First-principles data

DFT (r2SCAN) gives KNaSi2O5 (space group P21/c) (at 300 K) a lattice thermal conductivity of 2.0 W/m-K, an isotopically pure lattice thermal conductivity of 2.1 W/m-K, a polycrystalline lattice thermal conductivity (100 nm grain size) of 1.8 W/m-K, a phonon thermal diffusivity of 0.97 mm²/s, a volumetric heat capacity at constant volume of 2.12 MJ/(m³ K) and a heat-capacity-weighted anharmonic phonon linewidth as a percentage of frequency of 3.0. DFT (r2SCAN) predicts that orthorhombic La₃Ru (space group Pnma) has a percentage lattice strain Δa/a at 1% volume dilatation of 0.26, a Δb/b (%) per 1% ΔV/V of 0.34 and a % change in c per 1% change in cell volume of 0.39.